Computed values

Calculations on Zr substituting for Al at the Σ5 (310)[001] symmetric tilt grain boundary in NiAl with the CsCl structure (1 solute atom per 0.78 nm²) with r²SCAN (remark: not checked against measurements; the host has moments that may be an artifact) yield a Rice-Wang change in work of separation per solute atom, solute at its most stable site on either fracture surface (negative if embrittling) of -0.03 eV, a work of separation with solute minus that without, per area (solute at the most stable site of either fracture surface) of -0.01 J/m2 and a free-surface segregation energy ΔE_seg^FS in NiAl, relative to the solute on a substitutional bulk site, for the most stable site on either fracture surface (negative = segregation favored) of -1.02 eV.

With r2SCAN+rVV10, we obtain for a parallel bilayer of WSi2N4 in AbBcBbA BcCaCcB stacking (sites lettered from the bottom, anions in capitals) (remark: not checked against measurements) an energy of the valence band top at the Gamma point measured from the vacuum level above of -5.074 eV, a projected weight of the highest-energy valence band state on layer 1 from the bottom of 92 %, a projected weight of the highest-energy valence band state on layer 2 from the bottom of 8 %, a K-point conduction-band minimum (CBM) measured from the upper-surface vacuum level of -2.959 eV, a layer-projected weight of the conduction band minimum (CBM) on layer 1 from the bottom of 0.00 % and a layer-projected weight of the conduction band minimum (CBM) on layer 2 from the bottom of 100 %.

With HSE06 on r2SCAN geometries, we obtain for a Ga atom (neighbours O at 1.84, 1.84 and 1.94 Å; nearest metal Ga at 3.14 Å; 1.8 Å from the defect) with the most spin in its sphere at an O vacancy (charge +1; the missing O was bonded to 2 In and 1 Ga; nearest metals Ga at 1.8 Å, In at 2.5 Å, In at 2.5 Å, Zn at 2.9 Å and Ga at 3.0 Å) in amorphous indium gallium zinc oxide with an atomic ratio of In:Ga:Zn = 2:3:1 (remark: not checked against measurements; a learned potential made the glass; it may ionize in a larger cell; this method's Ga and In couplings were 30 to 70% too small in two measured radicals; the isotropic part lacks core polarization; this form is never the stable one in HSE06) an isotropic hyperfine parameter for ⁶⁹Ga of 2669 MHz, a smallest-magnitude ⁶⁹Ga A-tensor principal value of 2604 MHz, a principal value of A(⁶⁹Ga) with the second-largest magnitude of 2607 MHz and a principal value of A(⁶⁹Ga) with the largest magnitude of 2796 MHz.

Calculations on PH3 adsorbed on Ni-terminated δ-Ni2Si(100) (axes b < a < c) with optB88-vdW//rev-vdW-DF2 (remark: the same calculation in rev-vdW-DF2 missed its lab check on binding energies) yield a harmonic-oscillator adsorption free energy at 10 Pa, 200 °C of -0.36 eV, a harmonic-oscillator adsorption free energy at 10 Pa, 300 °C of -0.14 eV and a harmonic-oscillator adsorption free energy at 10 Pa, 400 °C of 0.07 eV.

With PBEsol + non-self-consistent spin-orbit coupling on rescaled r2SCAN geometries, we obtain for a freestanding 1.68-nm-thick (101̄0)-oriented thin film of molybdenum monophosphide in No. 187 (12-atomic-layer slab, asymmetrically terminated, topmost layer P, 300 K, J ∥ [12̄10]) (remark: not checked against measurements) a ballistic conductance per unit width G/W of 11.4 G₀/nm, a specific ballistic conductance Gb/A of 0.529 ×10¹⁵ S/m², a (G_bal/A)/(G_bal/A)_bulk of 0.843 and an electrical conductivity normalized to the bulk value for the same constant relaxation time of 0.595.

Calculations on the step HCOOH* + Cl* → HCOO* + HCl* on Mo(110) with a preadsorbed Cl coverage of 8.0 nm⁻² (surface cell area 1.12 nm²) with r2SCAN+rVV10//rev-vdW-DF2 (remark: the same calculation in rev-vdW-DF2 missed its lab check on clean surfaces' barriers; the layer rearranges into a higher form than its reference, and a lower one may exist; the barrier may be far too high, as the path may not begin at the reactant's lowest pose) yield an activation barrier with respect to the separately adsorbed reactants of 1.52 eV.

Calculations on the band of the O-C stretch of CH3 bonded to O (mixed with the rock of CH3 bonded to O; the higher in wavenumber of 2 such; one mode per cell) at the reacting site after the step O-H* + Hf(OMe)4 → O-Hf(OMe)3* + MeOH on hydroxylated monoclinic HfO₂(1̄11) with terminal and bridging OH densities of 2.3 and 2.3 nm⁻² respectively (cell area 1.3 nm²) with rev-vdW-DF2 (remark: such values missed their lab check in r2SCAN+rVV10; the product may have lower forms) yield an ω_harm of 1171 cm⁻¹.

With r2SCAN+rVV10, we obtain for one triplet O2 molecule in amorphous SiO2 (at one cell's bottleneck, in a ring of 9 Si and 9 O atoms, centred 2.66 Å from the nearest atom of the undisturbed glass, closest contact O to O 2.73 Å) (remark: a learned potential made the glass; the search can miss sites where the gas takes an electron or reacts) a jump length across the barrier of 3.3 Å, a net displacement of the most displaced host atom in the barrier-crossing event of 0.2 Å, an activation energy for that single hop out of the shallower well (coarser computational settings) of 0.00 eV and a hopping barrier for that one jump from its deeper minimum, using coarser settings of 0.18 eV.

With PBEsol, we obtain for a lone copper adatom on a pseudomorphic Pd monolayer film on Ru(0001) (remark: not checked against measurements; the added element's arrangement is assumed) an adatom migration barrier for hopping in the most favourable direction of 0.102 eV.

With LAK on r2SCAN geometries, we obtain for an O atom (bonded to 2 In and 1 Ga at 1.83 to 2.21 Å) in amorphous indium gallium zinc oxide with an atomic ratio of In:Ga:Zn = 1:1:2 (non-defective cell, melt-quench realization 6) (remark: such values missed their lab check; a learned potential made the glass) an oxygen-17 quadrupolar coupling C_Q of 5.26 MHz.

Calculations on a Si atom (bonded to 2 O at 1.63 to 1.64 Å and 2 N at 1.71 to 1.75 Å; 3.9 Å from the defect's centre; 1.9 Å into the amorphous Si4O5N2 from the interface) at interstitial H (charge -1; 1.9 Å into the Si from the interface) in a stack of Si₄O₅N₂/Si(001) stack with HSE06 (remark: one small model of the interface) yield a q_Si (IAO, ground state) of 1.66 e.

With r2SCAN+rVV10, we obtain for the rutile phase of TiO₂ ((100) film at +2% biaxial strain, space group Pnn2) (remark: not checked against measurements) an average Ti bond length of 1.962 Å, a minimum Ti bond distance d_min of 1.908 Å, an ECN of Ti of 5.9, a maximum displacement d_max of Ti from its ideal site of 0.08 Å and a maximum displacement d_max of O from its ideal site of 0.05 Å.